- Sc3RhPtGa3Ge (#174): r2SCAN electrons per atom (filled shells, Ga 4s) 1.1, band centre from the Fermi level (filled shells, Ga 4s) -6.80 eV, electrons per atom (filled shells, Ga 4p) 2.3, band centre from the Fermi level (filled shells, Ga 4p) -3.24 eV, electrons per atom (filled shells, Ge 4s) 1.3, band centre from the Fermi level (filled shells, Ge 4s) -8.84 eV
- NaLuS2 (R-3m): r2SCAN electrons per atom (filled shells, Lu 5d) 1.9, electrons per atom (filled shells, Lu 4f) 14, band centre from the valence band top (filled shells, Lu 4f) -3.63 eV, electrons per atom (filled shells, S 3p) 4.9, band centre from the valence band top (filled shells, S 3p) -1.80 eV
- La2Pt4Ge3Bi (#115): r2SCAN electrons per atom (filled shells, Ge 4s) 1.5, band centre from the Fermi level (filled shells, Ge 4s) -8.99 eV, electrons per atom (filled shells, Ge 4p) 2.8, band centre from the Fermi level (filled shells, Ge 4p) -3.72 eV, electrons per atom (filled shells, Bi 6s) 1.7, band centre from the Fermi level (filled shells, Bi 6s) -11.52 eV
- AgIn4Ga2 intermetallic (#9): r2SCAN electrons per atom (filled shells, Ga 4s) 1.2, band centre from the Fermi level (filled shells, Ga 4s) -6.13 eV, electrons per atom (filled shells, Ga 4p) 2.1, band centre from the Fermi level (filled shells, Ga 4p) -3.43 eV
- Ba2Pd3Sn4Bi intermetallic (#115): r2SCAN electrons per atom (filled shells, Sn 5p) 2.9, band centre from the Fermi level (filled shells, Sn 5p) -2.64 eV, electrons per atom (filled shells, Bi 6s) 1.8, band centre from the Fermi level (filled shells, Bi 6s) -11.39 eV, electrons per atom (filled shells, Bi 6p) 3.3, band centre from the Fermi level (filled shells, Bi 6p) -3.74 eV
- Sc2Rh3Sn intermetallic (#164): r2SCAN electrons per atom (filled shells, Sn 5p) 2.9, band centre from the Fermi level (filled shells, Sn 5p) -4.11 eV
- C14H14ClNO2S (#2): r2SCAN+rVV10 electrons per atom (filled shells, C 2p) 2.9, band centre from the valence band top (filled shells, C 2p) -4.51 eV, electrons per atom (filled shells, H 1s) 0.7, band centre from the valence band top (filled shells, H 1s) -5.26 eV, electrons per atom (filled shells, O 2p) 4.8, band centre from the valence band top (filled shells, O 2p) -3.69 eV
- K4SnSb2F14 (#2): r2SCAN electrons per atom (filled shells, K 3p) 6.0, band centre from the valence band top (filled shells, K 3p) -10.72 eV, electrons per atom (filled shells, Sn 5s) 0.5, band centre from the valence band top (filled shells, Sn 5s) -6.79 eV, electrons per atom (filled shells, Sn 5p) 0.7, band centre from the valence band top (filled shells, Sn 5p) -4.51 eV
- VSb3(PO4)6 (R3): r2SCAN+U electrons per atom (filled shells, V 3d) 3.0, band centre from the valence band top (filled shells, V 3d) -2.15 eV, electrons per atom (filled shells, Sb 5s) 0.6, band centre from the valence band top (filled shells, Sb 5s) -12.36 eV, electrons per atom (filled shells, Sb 5p) 1.1, band centre from the valence band top (filled shells, Sb 5p) -8.91 eV
- titanium cobalt germanide (Ti3Co4Ge4) (#71): r2SCAN electrons per atom (filled shells, Ge 4p) 3.2, band centre from the Fermi level (filled shells, Ge 4p) -3.83 eV
- barium rhodium sulfide (Ba4RhS) (#12): r2SCAN+rVV10 electrons per atom (filled shells, Ba 5p) 6.0, band centre from the Fermi level (filled shells, Ba 5p) -14.22 eV, electrons per atom (filled shells, Rh 4d) 9.1, band centre from the Fermi level (filled shells, Rh 4d) -1.85 eV, electrons per atom (filled shells, S 3p) 5.5, band centre from the Fermi level (filled shells, S 3p) -3.75 eV
- ZrNb2Al intermetallic (#123): r2SCAN electrons per atom (filled shells, Zr 4d) 3.1, band centre from the Fermi level (filled shells, Zr 4d) -1.80 eV, electrons per atom (filled shells, Nb 4d) 4.3, band centre from the Fermi level (filled shells, Nb 4d) -1.69 eV, electrons per atom (filled shells, Al 3p) 2.3, band centre from the Fermi level (filled shells, Al 3p) -2.31 eV
- La2Pd5Cu5 intermetallic (#47): r2SCAN electrons per atom (filled shells, La 5d) 2.0, band centre from the Fermi level (filled shells, La 5d) -3.05 eV, electrons per atom (filled shells, La 4f) 0.2, band centre from the Fermi level (filled shells, La 4f) -2.35 eV, electrons per atom (filled shells, Pd 4d) 9.4, band centre from the Fermi level (filled shells, Pd 4d) -3.07 eV
- rubidium zinc manganese fluoride (Rb2ZnMnF6) (#225): r2SCAN+U electrons per atom (filled shells, Rb 4p) 6.0, band centre from the valence band top (filled shells, Rb 4p) -9.40 eV, electrons per atom (filled shells, Zn 3d) 10, band centre from the valence band top (filled shells, Zn 3d) -4.75 eV, electrons per atom (filled shells, Mn 3d) 5.1, band centre from the valence band top (filled shells, Mn 3d) -1.96 eV
- Pd12GaSn3 intermetallic (#123): r2SCAN electrons per atom (filled shells, Sn 5s) 1.4, band centre from the Fermi level (filled shells, Sn 5s) -7.48 eV, electrons per atom (filled shells, Sn 5p) 2.4, band centre from the Fermi level (filled shells, Sn 5p) -4.16 eV
- barium silver phosphide (Ba2AgP2) (#12): r2SCAN+rVV10 electrons per atom (filled shells, Ba 5p) 6.0, band centre from the valence band top (filled shells, Ba 5p) -13.89 eV, electrons per atom (filled shells, Ag 4d) 9.8, band centre from the valence band top (filled shells, Ag 4d) -5.56 eV, electrons per atom (filled shells, P 3p) 4.6, band centre from the valence band top (filled shells, P 3p) -2.52 eV